Simulation summary

Crystal & System & Method & Remark & Result \\
\hline
Mo on the Si site at the (114)[1$\bar{1}$0] symmetric tilt grain boundary in C11b MoSi$_{2}$ & antisite coverage of 1 atom per 0.81 nm² & DFT (PBEsol) & not checked against measurements & min E$_{seg}$ vs. substitutional solute in bulk MoSi$_{2}$ (E$_{seg}$ < 0: segregation favored) -3.20 eV \\
ZnCl$_{2}$(NH$_{3}$) → ZnCl(NH$_{3}$) + Cl (gas phase) & - & CCSD(T)//ωB97X-D3(BJ) & not checked against measurements & dissociation energy at 0 K 4.71 eV \\
bare α-Al2O3(0001) & reaction AlMe3 → AlMe2* + Me* (dissociative adsorption), computational cell spanning 1.37 nm^2 & HSE06-D3(BJ)//r²SCAN+rVV10 & not checked against measurements; the path is probably at a poor site & energy of reaction from isolated reactants to product -2.97 eV \\
amorphous indium gallium zinc oxide with an atomic ratio of In:Ga:Zn = 3:2:1 & O atom (neighbours Ga at 1.87 Å (which has 3 O), In at 2.06 Å (6 O), In at 2.11 Å (6 O); 3.18 Å from the defect) at an O vacancy holding one H (charge -1; as H on metal; the missing O was bonded to 3 In and 1 Ga; nearest metals Ga at 1.6 Å, In at 1.7 Å, In at 2.3 Å, In at 2.5 Å and Ga at 3.7 Å) & LAK ΔSCF on r²SCAN geometries & not checked against measurements; a learned potential made the glass; it may ionize in a larger cell; metals trap two of the electrons, and in HSE06 such forms are almost never as stable as charge +1; without the cell's charged background, about 0.2 eV higher per unit of positive charge & O 1s chemical shift in binding energy, referenced to the average of all O sites in the defect-free film -0.79 eV \\